First-principles data

Formula, Case, Method, Remark, Result
"V_O defect in amorphous Sn-Zn oxide, Sn/Zn = 1/1", "24 sampled electron trap sites, EF at the CBM", HSE06 hybrid DFT, a learned potential made the glass; not checked against measurements, percentage of sites whose stable charge state is 0 58 %; percentage of sites whose stable charge state is +2 42 %
an O vacancy in amorphous In-Ga oxide (In:Ga = 1:1), "32 sampled sites that can trap electrons, Fermi level at the conduction band minimum", HSE06 hybrid DFT, a learned potential made the glass; not checked against measurements, percentage of sites whose stable charge state is 0 19 %